amorphous HfO2 with 6.7 OH/nm², reaction [C2H2N3]* + HfCp(NMe2)3 → NMe2* + [C2H2N3]Hf(C5H5)(NMe2)2* (HfCp(NMe2)3 = (cyclopentadienyl)tris(dimethylamido)hafnium) at a full inhibitor layer of 1,2,4-triazole (bound by triazole + OH* → C2H2N3* + H2O; 4.2 per nm²), 1.19 nm² cell / optB88-vdW//r2SCAN+rVV10 (remark: not checked against measurements; an unconfirmed saddle; one patch of a glass that a learned potential made) / transition-state energy relative to the separated reactants 0.77 eV / activation barrier relative to the adsorbed state 1.94 eV